First-principles data

the learned potential PET-MAD, at its own relaxed structure and not DFT's gives Pt2TiAl (Fm-3m, No. 225) a volume, as a learned potential alone relaxes it of 15.13 Å³ per atom, a formation energy, as a learned potential alone relaxes it of -1.025 eV per atom and an energy above rivals, as a learned potential alone relaxes it of 42 meV per atom.
a learned potential, which relaxed it where DFT didn't predicts that YSnTaO6 (P312, No. 149) has a volume, as a learned potential alone relaxes it of 12.90 Å³ per atom, a formation energy, as a learned potential alone relaxes it of -2.977 eV per atom and an energy above rivals, as a learned potential alone relaxes it of 103 meV per atom.
the learned potential PET-MAD, at its own relaxed structure and not DFT's predicts that K6Na4Ba2O7 (P-3m1, No. 164) has a volume, as a learned potential alone relaxes it of 19.23 Å³ per atom, a formation energy, as a learned potential alone relaxes it of -1.547 eV per atom and an energy above rivals, as a learned potential alone relaxes it of 32 meV per atom.
a learned potential, which relaxed it where DFT didn't gives Bi2OS2 (P4/nmm, No. 129) a volume, as a learned potential alone relaxes it of 21.29 Å³ per atom, a formation energy, as a learned potential alone relaxes it of -0.627 eV per atom and an energy above rivals, as a learned potential alone relaxes it of -8 meV per atom.